Computed values

BiPd (P63/mmc)
functional: PBE
DOS near E_F (about ±0.4 eV): 0.505 states/eV per atom

SnGe₃ (P4̄m2, tetragonal), neutral Sn-on-Ge antisite (next to 4 Ge), 32 atoms/cell
functional: PBEsol
DOS near E_F (about ±0.4 eV): 0.066 states/eV per atom

BaCu₃Ga₄ (P4/mmm, tetragonal), Co substituting for Cu (8-fold site), Co doping level: 8.33%
functional: RPBE
DOS near E_F (about ±0.4 eV): 0.465 states/eV per atom

BiInSb₂Te₆ (Imm2, orthorhombic), neutral Te vacancy (site 5 of 6), 30 atoms/cell
functional: SCAN
DOS near E_F (about ±0.4 eV): 0.438 states/eV per atom

CSi₂ (C2/m, monoclinic)
functional: r2SCAN
DOS near E_F (about ±0.4 eV): 0.162 states/eV per atom

ZrTaCN (R3m, rhombohedral), neutral N vacancy, 28 atoms/cell
functional: PBE
DOS near E_F (about ±0.4 eV): 0.336 states/eV per atom

hcp Ni, Cu on a lattice site, Cu doping level: 6.25%
functional: r2SCAN
DOS near E_F (about ±0.4 eV): 1.364 states/eV per atom
spin polarisation of the electronic states near the Fermi level: -78.00 %
total spin moment m_s of the cell: 10.37 Bohr magnetons
largest atomic spin magnetic moment: 0.772 Bohr magnetons

Ti₈CN₃ (Cmmm, orthorhombic), O substituting for N (site 2 of 2), 1 out of 6
functional: PBEsol
DOS near E_F (about ±0.4 eV): 0.523 states/eV per atom

Pt₄SSe₃Te₄ (P3m1, trigonal), neutral Se-on-Pt antisite (site 1 of 4), 36 atoms/cell
functional: LDA
DOS near E_F (about ±0.4 eV): 0.361 states/eV per atom

Al (Fm-3m)
functional: LDA
DOS near E_F (about ±0.4 eV): 0.407 states/eV per atom

SrCuP (P6₃/mmc, hexagonal), Ni substituting for Cu, Ni doping level: 25%
functional: RPBE
DOS near E_F (about ±0.4 eV): 0.256 states/eV per atom

Fe (Fm3̄m, cubic)
functional: WC
remark: doubtful
DOS near E_F (about ±0.4 eV): 1.621 states/eV per atom

hexagonal antiperovskite LiBa₃N
functional: r2SCAN
DOS near E_F (about ±0.4 eV): 0.734 states/eV per atom

Si5C (I-4m2), neutral C vacancy, 54-atom cell
functional: r²SCAN+D4
DOS near E_F (about ±0.4 eV): 0.106 states/eV per atom

TiVO₄ (P4̄2₁m, tetragonal), Bi substituting for vanadium, 1 out of 4
functional: PBEsol
DOS near E_F (about ±0.4 eV): 0.321 states/eV per atom
spin polarisation of the electronic states near the Fermi level: 64.69 %
total spin moment m_s of the cell: 2 Bohr magnetons
largest atomic spin magnetic moment: 0.781 Bohr magnetons

Ga₄NAs₂Sb (Pmm2, orthorhombic)
functional: r2SCAN
DOS near E_F (about ±0.4 eV): 0.066 states/eV per atom

WNbS₂Se₂ (P6̄m2, hexagonal), As substituting for Se, As doping level: 25%
functional: GFN1-xTB (tight binding)
DOS near E_F (about ±0.4 eV): 0.647 states/eV per atom

Os (Cmcm, orthorhombic)
functional: PW91
DOS near E_F (about ±0.4 eV): 0.624 states/eV per atom

Ga2NP (P3m1)
functional: r²SCAN+D3(BJ)
DOS near E_F (about ±0.4 eV): 0.056 states/eV per atom

rock-salt ZrN
functional: RPBE
DOS near E_F (about ±0.4 eV): 0.338 states/eV per atom

MnFePdNi₅ (P4/mmm, tetragonal)
functional: PBEsol
DOS near E_F (about ±0.4 eV): 0.778 states/eV per atom
spin polarisation of the electronic states near the Fermi level: -26.78 %
largest atomic spin magnetic moment: 3.425 Bohr magnetons

Sn₆C₅Ge (P3m1, trigonal), P substituting for Sn (site 2 of 6), 1 out of 18
functional: PBEsol
remark: doubtful: the cell isn't fully relaxed
DOS near E_F (about ±0.4 eV): 0.167 states/eV per atom

Au₂In₃Sb (R3m, rhombohedral)
functional: PBE
DOS near E_F (about ±0.4 eV): 0.359 states/eV per atom

FeCoGaAl (P4mm, tetragonal), Zn substituting for Ga, 1 out of 8
functional: PBE
DOS near E_F (about ±0.4 eV): 0.778 states/eV per atom
spin polarisation of the electronic states near the Fermi level: -38.90 %
largest atomic spin magnetic moment: 1.021 Bohr magnetons

HfZrTi₄N₆ (P1̄, triclinic), neutral N vacancy (next to 6 Ti), 24 atoms/cell
functional: PBEsol
remark: doubtful: it relaxed to a cell whose proportions differ from the given one's by over 8%
DOS near E_F (about ±0.4 eV): 0.392 states/eV per atom

gamma-MoC, Mn substituting for Mo, Mn doping level: 25%
functional: r2SCAN
DOS near E_F (about ±0.4 eV): 0.283 states/eV per atom

TiTaNb2C2 (P3m1), Hf substituting for Ta, 1 in 4
functional: PBE
DOS near E_F (about ±0.4 eV): 0.635 states/eV per atom

Ca₃Zr₃Sn₂C₂ (P4̄m2, tetragonal)
functional: PBE
DOS near E_F (about ±0.4 eV): 0.460 states/eV per atom

pyrite-type SiP₂ (Pa3̄, cubic), neutral Si-on-P antisite, 24 atoms/cell
functional: PBEsol
DOS near E_F (about ±0.4 eV): 0.195 states/eV per atom

Zr₂S₃Se (P3m1, trigonal), As substituting for S (site 2 of 3), 1 out of 12
functional: PBE+D2
remark: doubtful
DOS near E_F (about ±0.4 eV): 0.331 states/eV per atom

Ni3Sn (P63/mmc), Pb substituting for Sn, 1 in 6
functional: revTPSS
DOS near E_F (about ±0.4 eV): 0.750 states/eV per atom

VSnS4, sheet
functional: PBEsol
remark: doubtful: the average over energy may be far from the value at the Fermi level itself, and can even change the other way
DOS near E_F (about ±0.4 eV): 0.503 states/eV per atom